Calculated properties

Crystal  Functional  Remark  Calculated minimum direct band gap [eV]
double perovskite NbErBa2O6  r2SCAN0  4f levels left out  5.67